{"compound": "orthorhombic Ge2ZrSiO6", "space_group": "Amm2", "method": "DFT-r2SCAN", "m_e* [m_0]": 0.48}
{"compound": "δ-Al3Ni2", "system": "under uniaxial strain of -0.8% in the [0001] direction", "method": "SevenNet-l3i5 (machine-learned potential)", "volume [Å³/atom]": 13.8}
{"compound": "NbCrN", "space_group": "P4/nmm", "system": "-1.5% biaxial strain in the (001) plane, other dimensions held", "method": "DFT-PBE", "lowest zone-centre optic mode frequency (negative when imaginary) [1/cm]": 140.0}
{"compound": "indium monoarsenide", "system": "shear strain of +5.4% between the [001] and [110] directions", "experimental value": "unstrained InAs (F-43m): band gap 0.35 eV (300 K)", "method": "DFT-HSE06", "remark": "doubtful: the gap is so narrow that the bands may be crossed or inverted", "calculated E_g^dir [eV]": 0.071}
{"compound": "cubic TaCu", "space_group": "Pm-3m", "system": "starting from the CsCl-type structure", "method": "MS2", "remark": "doubtful: it includes the strain energy of another functional's geometry", "formation enthalpy [eV atom⁻¹]": 0.17}
{"compound": "monoclinic InGa4Al3N8", "space_group": "Cm", "system": "under uniaxial strain of +2% in the [001] direction", "method": "DFT-r2SCAN", "hole effective mass (harmonic mean over directions) [m_0]": 0.694}
{"compound": "tetragonal ZnLu2O4", "space_group": "I4/mmm", "method": "DFT-PBEsol", "m_e* [m_0]": 0.33}
{"compound": "orthorhombic AgCu3Ni2Sn2", "space_group": "Amm2", "system": "+3% (010) biaxial strain", "method": "DFT (LDA)", "near-Fermi-level density of states (DOS, window half-width ≈ 0.2 eV) [states/eV per atom]": 0.478}
{"compound": "Li2Cl3", "space_group": "R-3c", "method": "PBE+D3(BJ)", "remark": "doubtful: it includes the strain energy of another functional's geometry", "formation enthalpy [eV atom⁻¹]": -1.42}
{"compound": "orthorhombic PbSnO2", "space_group": "Cmc21", "method": "DFT-HSE06", "calculated band gap [eV]": 2.24}
{"compound": "delafossite AgTaN2", "space_group": "R-3m", "method": "DFT-r2SCAN", "m_e* [m_0]": 0.37}
{"compound": "tetragonal AuIn2", "space_group": "I4/mmm", "method": "RPBE", "near-Fermi-level density of states (DOS, window half-width ≈ 0.2 eV) [states/eV per atom]": 0.395, "Fermi-surface average of v_F [10⁵ m/s]": 12.27}
{"compound": "monoclinic Pt3Pd4NiSi8", "space_group": "Pm", "system": "under uniaxial strain of +1.5% in the [100] direction", "method": "DFT (LDA)", "calculated band gap [eV]": 0.00}
{"compound": "EuBaHfTiO6", "space_group": "F-43m", "method": "DFT-PBE", "a-axis length [Å]": 8.135, "calculated density [g/cm^3]": 7.546, "average nearest-neighbour interatomic distance [Å]": 2.175, "distance from oxygen to the closest atom in its first coordination shell [Å]": 1.989, "first-shell O bond distance (max.) [Å]": 2.079}
{"compound": "cubic YTi4Cu3O12", "space_group": "Im-3", "system": "under uniaxial strain of +1.6% in the [111] direction", "method": "DFT-HSE06", "magnetic moment [μB/atom]": 0.10}
{"compound": "Li3Zr2Ir3B", "space_group": "R3m", "system": "-1.5% uniaxial strain along [0001]", "method": "PET-OMAD-S (machine-learned potential)", "volume [Å³/atom]": 13.6}
{"compound": "monoclinic Nb3AsP2", "space_group": "C2", "system": "+2.4% (100) biaxial strain", "method": "r²SCAN+rVV10", "E_strained − E_unstrained [meV/atom]": 20.21, "mean biaxial stress (tension positive) [GPa]": 8.013}
{"compound": "hexagonal cadmium(II) telluride", "space_group": "P63/mmc", "experimental value": "CdTe (phase not stated): band gap 1.44 eV (298 K, one of two polymorphs)", "method": "r²SCAN+rVV10", "calculated band gap [eV]": 0.00}
{"compound": "Cs2PbSnBr6", "space_group": "Fm-3m", "system": "-0.8% uniaxial strain along [001]", "method": "DFT-PBEsol", "calculated E_g^dir [eV]": 0.699}
{"compound": "rhombohedral ordered Zr0.2Ti0.8N", "space_group": "R-3m", "method": "DFT-r2SCAN", "formation enthalpy [eV atom⁻¹]": -1.91}
{"compound": "brookite (titanium(IV) oxide)", "system": "ε_biax = +1% in the (001) plane, all other strains zero", "experimental value": "unstrained TiO2 (anatase, I41/amd): hole mass 0.8 m_e", "method": "DFT-PBEsol", "hole effective mass (harmonic mean over directions) [m_0]": 1.497}
{"compound": "monoclinic Pb2Sn4S3Se3", "space_group": "P2/m", "system": "-0.8% (001) biaxial strain", "method": "DFT-PBEsol", "E_strained − E_unstrained [meV/atom]": 0.877, "mean biaxial stress (tension positive) [GPa]": -0.655}
{"compound": "orthorhombic Pb4Zr2Sb2O13", "space_group": "Imm2", "system": "under uniaxial strain of -2.4% in the [100] direction", "method": "DFT-r2SCAN", "E_strained − E_unstrained [meV/atom]": 5.721, "uniaxial stress (tension positive) [GPa]": -5.123}
{"compound": "orthorhombic AgInSnO4", "space_group": "Pmc21", "method": "MACE-MPA-0 (machine-learned potential)", "lowest zone-centre optic mode frequency (negative when imaginary) [1/cm]": 50.20}